Crystal & Space group & Method & Remark & Result \\
\hline
MgPt2Cu & I4/mmm & r²SCAN & - & Drude plasma energy ħΩ_p 6.69 eV; rms band velocity at the Fermi level 8.62 ×10⁵ m/s; resistivity–mean free path product (ρλ) 9.68 ×10⁻¹⁶ Ω m²; minimum plasma frequency 6.27 eV; largest principal plasma frequency 6.89 eV; best-axis ρλ 9.10 ×10⁻¹⁶ Ω m² \\
strontium magnesium pyrophosphate & P21/c & r2SCAN + SOC & - & hole-band spin splitting 0.00 meV; valence-band spin-splitting coefficient α 0.00 eV Å; spin splitting of the conduction band 0.00 meV; coefficient α of the linear-in-k spin splitting in the conduction band 0.00 eV Å \\
La3PtAg2 & Cmmm & r²SCAN & - & imaginary part of the dielectric constant due to interband transitions at 3 eV 7.6; imaginary part of the dielectric constant due to interband transitions at 5 eV 7.3 \\
SrMnAuP & P4/nmm & r²SCAN & metallic, and in good metals electrons carry most of the heat & K/μ 1.89; longitudinal acoustic velocity 3.73 km/s; speed of sound (transverse waves) 2.08 km/s; Debye sound velocity v_D 2.31 km/s; Debye temperature (Θ_D) 247 K; minimum phonon thermal conductivity 0.56 W/(m·K) \\
CsRb2GdF6 & C2/m & r2SCAN shifted to the HSE06 gap & - & direct absorption edge (α = 1 μm⁻¹) 8.27 eV; calculated offset of the absorption onset above the band gap 0.63 eV; direct absorption edge (α = 10 μm⁻¹) 9.16 eV; absorption coefficient at 589 nm from direct transitions 0.00 per μm; maximum theoretical PV efficiency for a 0.5-micrometer-thick absorber (direct absorption only) 0.0 % \\
C16H14Br2CuN2O4 & C2/c & r2SCAN+rVV10 & - & fully spin-polarised energy range at the top of the valence band 0.05 eV; onset of opposite-spin states above the bottom of the conduction band 0.87 eV \\
TlCuMnTe2Se & P21/m & r2SCAN+rVV10 & - & Drude plasma energy ħΩ_p 2.64 eV; rms band velocity at the Fermi level 4.25 ×10⁵ m/s; resistivity–mean free path product (ρλ) 32.3 ×10⁻¹⁶ Ω m²; minimum plasma frequency 2.02 eV; largest principal plasma frequency 3.43 eV; best-axis ρλ 20.2 ×10⁻¹⁶ Ω m² \\
TiMoGe & Pnma & r²SCAN & - & imaginary part of the dielectric constant due to interband transitions at 3 eV 21; imaginary part of the dielectric constant due to interband transitions at 5 eV 8.9 \\